Simulation summary

DFT-r2SCAN predicts that a (100)-oriented slab of LaAg4Al2 (slab thickness of about 10 Å, indexed in the ordered cell, Ag atoms nearest the surface replaced with Cu) (remark: doubtful) has a density of states within about 0.2 eV of the Fermi level of 0.467 states/eV per atom.

HISS gives MgNbCo2(110) surface [Fm-3m, cubic] (6.3 Å thick) a density of states within about 0.2 eV of the Fermi level of 0.355 states/eV per atom, a spin polarisation near the Fermi level of -2.09 % and a largest spin moment on one atom of 1.815 μB.

HISS predicts that BaYPd2Ga2(11-20) surface [P-3m1, trigonal] (4.5 Å thick) has a density of states within about 0.2 eV of the Fermi level of 0.703 states/eV per atom.

v2-sregTM predicts that BaCo2Si2(100) surface [I4/mmm, tetragonal] (7.8 Å thick) has a density of states within about 0.2 eV of the Fermi level of 0.970 states/eV per atom.

DFT (LDA) gives PtPdSi2(010) surface [Pmc21, orthorhombic] (12.0 Å thick) a density of states within about 0.2 eV of the Fermi level of 0.475 states/eV per atom.

HSE12 predicts that BaIrAs2 [Cmcm, orthorhombic] has a density of states within about 0.2 eV of the Fermi level of 0.275 states/eV per atom.

HISS gives In3PAs2(10-10) surface [P-3m1, trigonal] (10.2 Å thick) (remark: doubtful) a density of states within about 0.2 eV of the Fermi level of 0.391 states/eV per atom.

GAM predicts that a (110)-oriented slab of ScAuAg (thickness of about 7 Å, with substitution of the outermost Ag by Cu) has a density of states within about 0.2 eV of the Fermi level of 0.769 states/eV per atom.

r2SCAN+D3(BJ) predicts that the (010) surface of Ca2Cu2Si [C2/c] (11.0 Å film) has a density of states within about 0.2 eV of the Fermi level of 0.404 states/eV per atom.

r2SCAN+D3(BJ)-ATM predicts that the (010) surface of Zr5C4N [Immm] (9.3 Å film) has a density of states within about 0.2 eV of the Fermi level of 0.213 states/eV per atom.

DFT-r2SCAN predicts that a (0001)-oriented slab of Sc4Ir2Si (slab thickness of about 15 Å, indexed in the ordered cell, Sc atoms nearest the surface replaced with Hf) has a density of states within about 0.2 eV of the Fermi level of 0.675 states/eV per atom.

r2SCAN+SOC gives Zr3AuC [Cmcm, orthorhombic] a density of states within about 0.2 eV of the Fermi level of 0.532 states/eV per atom.